Simulation summary

Q: What does PBEsol give for Li1 Na3 S4 [P-6m2, No. 187] (under uniaxial strain of -3% in the [0001] direction, other dimensions fixed)?
A: The calculated smallest valence-to-conduction band gap at the same k-point is 1.222 eV.

Q: What does PBE give for Hg3 Pb1 Te4 [Cm, No. 8]?
A: The calculated smallest valence-to-conduction band gap at the same k-point is 0.776 eV.

Task: estimate the PBE0 result for Hg6 S1 Se5 [R3, No. 146] (using the Cd6SSe5 cell parameters).
Answer: calculated smallest valence-to-conduction band gap at the same k-point 0.707 eV

Q: What does rSCAN give for Ga1 In5 N6 [Cm, No. 8] (remark: doubtful: the gap is so narrow that the bands may be crossed or inverted)?
A: The calculated smallest valence-to-conduction band gap at the same k-point is 0.135 eV.